First-principles data

amorphous InGaZnO4 (cooled at 270 K/ps), Ga atom (bonded to 4 O; 3.08 Å from the defect) at an O vacancy (charge +2; the missing O was bonded to 2 In and 1 Zn; nearest metals Zn at 2.0 Å, In at 2.0 Å, In at 2.6 Å, Ga at 3.1 Å and Ga at 3.2 Å) by r2SCAN (remark: not checked against measurements; a learned potential made the glass; without the cell's charged background, about 0.2 eV higher per unit of positive charge; with the core hole its sign may differ) -> initial-state Ga 1s core-level binding energy shift relative to the Ga average in the defect-free film 0.13 eV, Ga 1s binding energy shift without final-state effects, relative to the same atom in the absence of the defect 0.14 eV